{"compound": "Y2SnSe4", "space_group": "C2/m, No. 12", "method": "HSE06", "remark": "without LO-TO splitting", "highest zone-center phonon [cm⁻¹]": 207}
{"compound": "Ga2Al3Sb5", "space_group": "C2, No. 5", "method": "PET-OMAD-S (machine-learned potential)", "remark": "without LO-TO splitting", "highest zone-center phonon [cm⁻¹]": 309}
{"compound": "CdHgZn2Se4", "space_group": "R3m", "method": "r2SCAN+D3(BJ)-ATM", "formation energy [eV per atom]": -0.63}
{"compound": "PdAlSb", "space_group": "F-43m, No. 216", "method": "HSE06", "density of states within about 0.2 eV of the Fermi level [states/eV per atom]": 0.229, "mean Fermi velocity [10⁵ m/s]": 9.405}
{"compound": "CaPb2Te3", "space_group": "Immm, No. 71", "method": "PBEsol", "remark": "without LO-TO splitting", "highest zone-center phonon [cm⁻¹]": 165}
{"compound": "AgRb2VO4", "space_group": "I-42m, No. 121", "system": "at 2.5 GPa", "method": "HSE06", "theoretical smallest direct gap [eV]": 4.404}
{"compound": "FeRuRh10", "space_group": "C2/m, No. 12", "method": "PET-OMat-S (machine-learned potential)", "remark": "not the ground state", "shear modulus (Hill average) [GPa]": 144.2, "Young's modulus (Hill average) [GPa]": 351.3, "highest zone-centre vibration of the computed cell [cm⁻¹]": 240.9, "energy of mixing from RuRh5 and FeRh5 in the Cmmm structure [meV/atom]": 0.928, "Poisson's ratio (Hill average)": 0.218, "longitudinal speed of sound in a polycrystal [km/s]": 5.797}
{"compound": "La2HfZrN2O4", "space_group": "C2, No. 5", "method": "r²SCAN", "density [g/cm³]": 7.562, "mean distance to the nearest neighbour [Å]": 2.176, "lattice constant a [Å]": 10.03, "lattice constant b [Å]": 5.878, "lattice constant c [Å]": 5.870, "β of the conventional cell [°]": 125.7}
{"compound": "RbKSeS", "space_group": "P3m1, No. 156", "method": "r2SCAN50", "theoretical smallest direct gap [eV]": 4.947}
{"compound": "TiAgF6", "space_group": "P-1", "system": "+0.5% biaxial strain in the (001) plane", "method": "HSE06", "magnetic moment [μB per atom]": 0.12}
{"compound": "AuAg2In", "space_group": "P4/mmm, No. 123", "method": "PBEsol", "remark": "without LO-TO splitting", "highest zone-center phonon [cm⁻¹]": 154}
{"compound": "K2Li4BiAs", "space_group": "Pmm2, No. 25", "method": "r²SCAN", "lowest optical phonon at the zone centre (negative if imaginary) [cm⁻¹]": 61.34}
{"compound": "PtAgCu", "space_group": "P3m1, No. 156", "method": "r²SCAN", "formation energy [eV per atom]": -0.05}
{"compound": "Ba2SrPbPt2O6", "space_group": "Cm, No. 8", "method": "PBEsol", "hole mass (harmonic mean over directions) [m_e]": 1.604, "shear modulus (Hill average) [GPa]": 44.97, "Young's modulus (Hill average) [GPa]": 118.0, "highest zone-centre vibration of the computed cell [cm⁻¹]": 607.0, "energy of mixing from BaSrPtO3 and BaPbPtO3 in the C2/m structure [meV/atom]": -1.927, "Poisson's ratio (Hill average)": 0.311}
{"compound": "ScInAlN3", "space_group": "P3m1, No. 156", "method": "LAK", "theoretical smallest direct gap [eV]": 2.881}
{"compound": "Li2Ba2BiAs", "space_group": "P-6m2", "method": "B1WC", "theoretical smallest direct gap [eV]": 1.302}